the reaction SiH3CH3* → CH3* + SiH3* on Si-terminated MnP-type RhSi(011) (axes b < a < c) precovered with 4.4 CH2CHCH2 per nm², 1.58 nm² cell
functional: RPBE//rev-vdW-DF2
remark: the layer rearranges into a higher form than its reference, and a lower one may exist; the barrier may be too high, as the path starts above the reactants' lowest state
transition-state energy relative to the separately adsorbed products: 5.23 eV